compound; case; functional; d(B–Si) at the TS (bond formed) [Å]; d(H–Si) at the TS (bond formed) [Å]; TS bond length of the B–H bond that is cleaved [Å]; lower bound on the imaginary frequency of the transition state [cm⁻¹]
otherwise H-passivated 3C-SiC(001)-2×1; reaction BH3(g) → BH2* + H* (dissociative adsorption) at the two atoms of one dimer (bare Si and bare Si), 1.52 nm² cell; r2SCAN+rVV10; 2.02; 2.53; 1.25; 247